DFT results

Within rev-vdW-DF2//r2SCAN+rVV10, the reaction Mo(NMe2)4 → Mo(NMe2)3* + NMe2* (Mo(NMe2)4 = tetrakis(dimethylamido)molybdenum) on non-crystalline HfO2 with 6.7 surface OH groups per square nanometer (lateral cell area: 1.19 nm²) (remark: not checked against measurements; one patch of a glass that a learned potential made; other bonds change too) is found to have an energy of the adsorbed products relative to the separated reactants, with surface annealing of 0.14 eV.
The reaction O-H* + RuO4 → O-RuO3(OH)* on hydroxylated rutile SnO2(110), with 4.7 terminal OH and 4.7 bridging OH per nm² (1.29 nm² cell) was studied in r2SCAN+rVV10 (remark: not checked against measurements; includes a surface proton's move; sensitive to the slab's thickness; the product is barely a minimum), where its ΔE_rxn (separated reactants → adsorbed products) equals 0.50 eV.